Calculations on Bi2Cu2LaBa [#164] with DFT (r2SCAN) (remark: without LO-TO splitting) yield a top zone-centre optical mode of 164 cm^-1.
With DFT (PBEsol), we obtain for PbBaSr2Te4 [#10] (remark: without LO-TO splitting) a top zone-centre optical mode of 137 cm^-1.